When CH₃CH(CH₃)NC(CH)NCH(CH₃)CH₃ on Co/Si-terminated CoSi₂(110) is calculated with optB88-vdW//rev-vdW-DF2 (remark: the same calculation in rev-vdW-DF2 missed its lab check), the formation energy (against CH4(g), NH3(g) and H2(g)) is 5.76 eV.

When In-As bond breaking by HF(aq) in InAs modeled as an In(OH)₂(H₂O)-AsH₂ cluster (explicit solvation by 6 extra H2O, etchant conc. 1 M, alternate mechanism to the lowest found, via initial addition of the new ligand to the metal) is calculated with ωB97M-V/SMD//B3LYP-D4 (remark: this method missed its lab check; rough, as a constrained structure stands in for a saddle; the metal has fewer neighbors than in many solids, so may react far more easily than its film; the metal may hold too few waters; ωB97M-V's barriers on metals are below measured ones), the Gibbs energy barrier at 25 °C (largest rise from the reactants or any minimum reached first) is 92.4 kJ/mol.